With r2SCAN+rVV10, we obtain for the etch step (*O)3Si(OH) + HF(g) + NH3(g) → (*O)2SiF(OH) + *OH + NH3(g) (HF breaking the Si-O back bond, with NH3 as the proton's relay) on a-SiO2 surface, OH coverage 4.1 nm⁻² (1.45 nm² cell, Si site starting with 1.60, 1.63, 1.64 and 1.64 Å bonds to O) (remark: one patch of a glass that a learned potential made; one site of one small amorphous model; the surface is metastable, as it has a lower form) a zero-point correction to the co-adsorption energy of both molecules before reaction of 0.17 eV and a zero-point correction to the reaction energy (from the separated reactants to the separated products) of 0.09 eV. With PBE0-D3(BJ)//ωB97X-D3(BJ), we obtain for the EI fragmentation MoO(NH2)2 + e⁻ → [NH2]⁺ + MoO(NH2) + 2e⁻ (gas phase) (remark: not checked against measurements; a ground state's spin is unsure) a thermochemical threshold energy at 0 K of 14.53 eV.